* Ag$_2$CdSiSe$_4$ (No. 121): DFT (PBEsol) (remark: doubtful) hole mass (harmonic mean over directions) 0.666 m_e
* Sr$_3$Ga$_2$As$_4$ (No. 15), +1.6% (100) biaxial strain: r2SCAN meta-GGA hole mass (harmonic mean over directions) 0.271 m_e, energy relative to the unstrained cell 3.814 meV/atom, mean in-plane stress, positive in tension 1.426 GPa
* AgAuCdSiS$_4$ (No. 82): BLYP hole mass (harmonic mean over directions) 0.899 m_e
* ScSiTe$_3$ (No. 162): r2SCAN+D3(BJ)+SOC hole mass (harmonic mean over directions) 0.276 m_e
* MgZn$_2$Cl$_6$ (No. 12), -0.75% (001) biaxial strain: rVV10 (remark: doubtful) hole mass (harmonic mean over directions) 1.478 m_e
* C4H7BrINTe2 (Cc): r2SCAN meta-GGA hole mass (harmonic mean over directions) 2.167 m_e
* ordered Mg$_{0.5}$Cd$_{0.5}$SnSb$_2$ (No. 82): r2SCAN meta-GGA hole mass (harmonic mean over directions) 0.073 m_e
* palmierite-type Ba$_3$V$_2$O$_8$, +2% (0001) biaxial strain: DFT (PBEsol) hole mass (harmonic mean over directions) 2.243 m_e, energy relative to the unstrained cell 4.137 meV/atom, mean in-plane stress, positive in tension 2.291 GPa
* CdSe (No. 166): MVS hole mass (harmonic mean over directions) 0.719 m_e [observed: CdSe (P63mc): hole mass 0.6 m_e (density-of-states)]
* Cu$_2$AgInTiSe$_4$ (No. 111): TPSS (remark: doubtful) hole mass (harmonic mean over directions) 1.043 m_e
* Ag$_2$HgSiS$_4$ (No. 31): MGGAC hole mass (harmonic mean over directions) 1.007 m_e, median energy of the optical transitions 6.435 eV
* MgTiO$_3$ (No. 155), R32 chemical order, 12% hetero-pairs: DFT (PBEsol) hole mass (harmonic mean over directions) 1.609 m_e, energy relative to the R-3 order with 25% unlike pairs 179.5 meV/atom
* Be$_3$Zn$_3$Se$_4$Te$_2$ (No. 156): r2SCAN meta-GGA hole mass (harmonic mean over directions) 0.354 m_e
* ZnN$_2$O$_6$ (No. 205), uniaxial [110] strain of -2.4%, laterally clamped: DFT (PBEsol) hole mass (harmonic mean over directions) 3.328 m_e, energy relative to the unstrained cell 2.124 meV/atom, uniaxial stress, positive in tension -1.750 GPa
* Al$_2$NbVO$_8$ (No. 51), -1.2% (001) biaxial strain: r2SCAN meta-GGA hole mass (harmonic mean over directions) 1.575 m_e
* C8H7ClO2Ru (P-1): rVV10 (remark: doubtful) hole mass (harmonic mean over directions) 7.269 m_e
* Si3C4 (C2/m), on the lattice of Ge3C4: DFT (PBEsol) hole mass (harmonic mean over directions) 0.418 m_e
* Sr4BaS5 (I4/mmm): TASK hole mass (harmonic mean over directions) 0.661 m_e
* Cd4HgZnS6 (P3m1): DFT (PBEsol) hole mass (harmonic mean over directions) 0.289 m_e
* NO$_2$ (No. 14): rev-vdW-DF2 (remark: doubtful) hole mass (harmonic mean over directions) 1.303 m_e
* YAl$_2$GaN$_4$ (No. 65), constrained to the ScAl$_2$GaN$_4$ lattice: HSE06 hybrid DFT (remark: doubtful) hole mass (harmonic mean over directions) 0.566 m_e
* InAl$_2$P$_3$ (No. 12): r2SCAN meta-GGA (remark: doubtful) hole mass (harmonic mean over directions) 0.361 m_e
* ZrPt2Se6 (C2/m), -1.2% biaxial strain in the (001) plane: TM hole mass (harmonic mean over directions) 0.522 m_e
* SrTa$_2$O$_6$ (No. 12), +0.5% (100) biaxial strain: BEEF-vdW (remark: doubtful) hole mass (harmonic mean over directions) 1.438 m_e